| compound | space group | system | functional | remark | result | lab value |
|---|---|---|---|---|---|---|
| Ag5BiO5 | No. 12 | - | DFT (LDA) | - | calculated band gap 0.0 eV | - |
| Hf2SnSSe5 | No. 156 | biaxially strained by +1% in the (0001) plane | r2SCAN+D3(BJ) | - | electron effective mass m* 0.46 mₑ | - |
| Pt3Cu4 | No. 160 | - | optPBE-vdW | - | density of states within about 0.2 eV of the Fermi energy 0.495 states/eV per atom | - |
| Kr | P63/mmc | at 1 GPa | rVV10 | - | electron effective mass m* 0.39 mₑ | Kr (solid, Fm-3m) at ambient pressure: electron mass 0.5 m_e (from Wannier series of methyl iodide impurity, impurity absorption spectra) |
| Sr2CaO2I2 | No. 12 | - | DFT (r2SCAN) | - | bulk modulus B 31 GPa | - |
| KHSe | No. 9 | - | B3PW91 | - | reflectance at 589 nm 5.512 %; real part of the complex refractive index at 589 nm 1.614; k at 589 nm 0.000; real part of the complex refractive index at 193 nm 2.169; k at 193 nm 0.272 | - |
| Sc2HfN3 | No. 164 | - | DFT (r2SCAN) | - | formation enthalpy -2.2 eV per atom | - |
| Ba2FePbO6 | Fm-3m | - | hybrid DFT (HSE06) | not the ground state | calculated band gap 0.0 eV | - |
| wurtzite zinc polonide | - | - | hybrid DFT (HSE06) | - | calculated band gap 0.5 eV | - |
| CuPTe3 | Cmc21 | - | DFT (LDA) | - | average volume per atom 26 Å3/atom | - |
| NbSn2S6 | No. 148 | - | DFT (r2SCAN) | doubtful: it includes the strain energy of another functional's geometry | formation enthalpy -0.7 eV per atom | - |
| Hf2VPt | No. 123 | - | rSCAN | - | formation enthalpy -0.6 eV per atom | - |
| ordered In0.5Ga0.5S0.5Se0.5 | No. 31 | biaxially strained by +2% in the (001) plane | DFT (r2SCAN) | - | a 3.942 angstrom; lattice constant b 4.993 angstrom; c lattice constant 10.26 angstrom; D_calc 4.862 g/cm³; mean distance to the closest neighbouring atom 2.446 angstrom; min. S–1NN distance 2.403 angstrom | - |
| Li2HgSiSTe3 | No. 8 | - | PBE0-1/3 | - | calculated band gap 2.7 eV | - |
| ThBi | No. 166 | - | DFT-PBEsol | - | a 3.636 angstrom; c lattice constant 15.70 angstrom; D_calc 12.23 g/cm³; mean distance to the closest neighbouring atom 3.354 angstrom | - |
| GaAl6BN8 | P3m1 | - | DD-r2SCANH | - | calculated band gap 5.8 eV | - |
| Ba4Al6O12Se | I-43m | - | DFT-PBEsol | - | formation enthalpy -3.0 eV per atom | - |
| PtPdNi2 | No. 166 | FM | DFT-PBEsol | - | formation enthalpy 0.1 eV per atom | - |
| Ag3VSe4 | No. 44 | - | DFT (r2SCAN) | - | calculated band gap 0.0 eV | - |
| Rh2Au | No. 164 | - | r2SCAN-L | - | calculated band gap 0.0 eV | - |
| Rb3TaTe4 | No. 217 | - | hybrid DFT (HSE06) | - | calculated band gap 2.1 eV | - |
| Au8Zn2Cd | C2/m | - | hybrid DFT (HSE06) | - | average volume per atom 17 Å3/atom | - |
| Ga4Al2AsSb5 | C2 | -1% biaxial strain in the (001) plane | DFT (r2SCAN) | - | calculated band gap 0.8 eV | - |
| LiVOsSn | F-43m | - | DFT-PBEsol | doubtful: the gap is so narrow that the bands may be crossed or inverted | calculated band gap 0.1 eV | - |
| HfCr2C2 | No. 166 | - | MS-PBEl | doubtful: it includes the strain energy of another functional's geometry | formation enthalpy -0.1 eV per atom | - |
| Sc2CuGeO5 | P3m1 | - | r2SCAN+rVV10 | - | density of states within about 0.2 eV of the Fermi energy 0.264 states/eV per atom; DOS spin polarization near E_F -53.75 %; maximum spin magnetic moment on a single atom 0.401 μB | - |
| inverse perovskite Sr3GeO | No. 62 | biaxially strained by -0.75% in the (001) plane | DFT-PBEsol | - | calculated band gap 0.3 eV | - |
| Ru2PtAl4 | R-3m | - | hybrid DFT (HSE06) | - | average volume per atom 15 Å3/atom | - |
| IrCu6 | C2/m | - | DFT (r2SCAN) | - | density of states within about 0.2 eV of the Fermi energy 0.503 states/eV per atom | - |
| Cs2ThCl6 | No. 225 | - | hybrid DFT (HSE06) | - | calculated band gap 6.6 eV | - |
| CuNbO3 | No. 12 | +1.5% uniaxial strain parallel to [001] | DFT (r2SCAN) | - | longest Cu–neighbour distance in the first coordination sphere 1.872 angstrom; mean ε_trans -0.166 % | - |
| WC-type ruthenium monoboride | - | +1.6% uniaxial strain parallel to [11-20] | DFT (r2SCAN) | - | average volume per atom 10 Å3/atom | - |